methylated a-SiO2 (SiOCH model) with 2.8 Si-CH3 and 1.4 OH per nm², reaction O-H* + Hf(MeCp)2Me2 → O-Hf(MeCp)Me2* + MeCpH (Hf(MeCp)2Me2 = dimethylbis(methylcyclopentadienyl)hafnium), 1.45 nm² periodic slab model
functional: r²SCAN+rVV10
remark: this method missed its lab check on barriers; one patch of a glass that a learned potential made; the slab may have a lower form
activation energy from the adsorbed state: 1.28 eV
ETS − E(separated reactants): 0.47 eV

otherwise Cl-terminated Si(001)-(2×1), reaction SiH4(g) → SiH3* + H* (dissociative adsorption) at the two atoms of one dimer (bare Si and bare Si), 2.36 nm² simulation cell
functional: RPBE//r²SCAN+rVV10
remark: r2SCAN+rVV10 missed its lab check on barriers
activation barrier relative to the adsorbed state: 0.26 eV
saddle-point energy relative to the separated reactants: 0.24 eV
reverse activation barrier Ea(rev): 1.92 eV